Calculated properties

* B2 AlY: HSE06 DOS near E_F (about ±0.4 eV) 0.310 states/eV per atom
* Al2O6SiZn (R3): PBEsol lowest zone-centre optic mode frequency (negative when imaginary) 133.0 cm^-1, mean electronic dielectric constant ε_∞ 3.584, long-wavelength refractive index n_∞ averaged over polarisation directions 1.893, birefringence n_∥ − n_⊥ relative to the optic axis -0.013
* Al6AsNP4 (P3m1): r2SCAN conduction-band effective mass 0.28 m_0
* CuGa3P2Se2 (P-4m2): PET-OMAD-S (machine-learned potential) incompressibility 73 GPa
* CNTa2 (P3m1): optPBE-vdW DOS near E_F (about ±0.2 eV) 0.609 states/eV per atom, average electron speed at the Fermi level 3.351 10⁵ m/s
* r-boron nitride, +1.5% biaxial strain in the (0001) plane, other dimensions held: r²SCAN+rVV10 strain energy per atom 13.17 meV/atom, mean biaxial stress (tension positive) 15.93 GPa
* A15 AuZr3: OFR2 DOS near E_F (about ±0.2 eV) 1.012 states/eV per atom
* Mg4SSe3 (R3m): PET-MAD-S 1.6 (machine-learned potential) average lattice thermal conductivity at 300 K 16.17 W/(m K), 300 K lattice thermal conductivity (LTC) transverse to the c axis 18.80 W/(m K), mean κ_lat of the monoisotopic crystal at T = 300 K 17.43 W/(m K)
* BiGe2P3Zn2 (C2): PBEsol incompressibility 69 GPa
* Al3GaMo4Zr4 (Amm2): PBEsol volume per atom 17.7 Å3/atom
* PSc4Se3 (Pm-3m), +2% biaxial strain in the (111) plane: HSE06 (remark: doubtful) DOS near E_F (about ±0.2 eV) 0.476 states/eV per atom
* AlIn3S6 (Cm), +3.6% shear strain between [100] and [010]: LDA (remark: doubtful: the cells may differ in a second way, such as a distortion that only some of them made, so their differences needn't come from the stated change) strain energy per atom 1.314 meV/atom, shearing stress (τ) 0.939 GPa